crystal; space group; theory; m*_DOS (electrons) [m_0]; conduction-band effective DOS at 300 K [per cm³]; energy of the next conduction band above the lowest one [eV]; mh [m_0]; hole density-of-states effective mass [m_0]; valence-band effective DOS at 300 K [per cm³]
Ca2Sn2S5; Cmc21, #36; r2SCAN+rVV10; 1.0; 2.5e+19; 0.18; 2.2; 4.8; 2.6e+20